First-principles data

HSE06 gives Li2ClF in P4/nmm, no. 129 a calculated direct band gap of 8.07 eV and a calculated E_g (with SOC) of 7.98 eV.